{"compound": "polar orthorhombic (Pca21) HfO2 with In on 18.8% of the cation sites and compensating vacancies on 4.69% of the O sites", "system": "stress-free, one quasi-random Hf26In6O61 cell", "method": "r²SCAN", "remark": "the polar phase is strongly distorted", "mean static permittivity (at fixed strain)": 23.2, "static permittivity along the long axis a (at fixed strain)": 20.4, "static permittivity along b (at fixed strain)": 23.3, "static permittivity along the polar axis c (at fixed strain)": 25.8}
{"compound": "rock salt AlN with Mg on 4.17% of the cation sites and Si on 4.17% of the cation sites", "system": "stress-free, one quasi-random Al44Mg2Si2N48 cell", "method": "r2SCAN+rVV10", "volume per cation site [Å³]": 16.46}